Computed values

the delta′-Al3Li(111) surface in Pm-3m (9.3 Å thick film) was studied in GGA-PBEsol (remark: doubtful), where its N(E) within ~0.2 eV of EF equals 0.387 states/eV per atom.

Within GGA-PBEsol, the η2-CuAl(100) surface (5.9 Å thick film) is found to have a N(E) within ~0.2 eV of EF of 0.416 states/eV per atom.

Within GGA-PBE, the WSiGe(010) surface in Pmmn (12.0 Å thick film) is found to have a N(E) within ~0.2 eV of EF of 0.618 states/eV per atom.

Within rVV10, NiSi in Pmmn is found to have a N(E) within ~0.2 eV of EF of 0.273 states/eV per atom and an average band velocity magnitude at EF of 5.790 10⁵ m/s.

B27 TiSi was studied in PW91, where its N(E) within ~0.2 eV of EF equals 0.297 states/eV per atom.

CoB in Pnma was studied in GGA-PBE (remark: doubtful), where its N(E) within ~0.2 eV of EF equals 0.173 states/eV per atom.

The (111) surface of L12 AlFe3 in Pm-3m (4.2 Å film) was studied in r2SCAN+rVV10, where its N(E) within ~0.2 eV of EF equals 0.765 states/eV per atom, its spin polarisation near the Fermi level equals -55.48 % and its max. atomic spin moment ms equals 2.702 μB.

Within GGA-PBEsol, the (110) surface of CuTe in Fm-3m (9.5 Å film) is found to have a N(E) within ~0.2 eV of EF of 0.469 states/eV per atom.